Calculated properties

Within r2SCAN, Ca2Bi2O2S3 in C2/m is found to have a bulk over shear modulus of 2.12, a longitudinal sound speed of 3.95 km/s, a transverse sound speed of 2.13 km/s, a mean sound speed of 2.37 km/s, a Debye temperature of 253 K and a minimum lattice thermal conductivity of 0.58 W/(m K).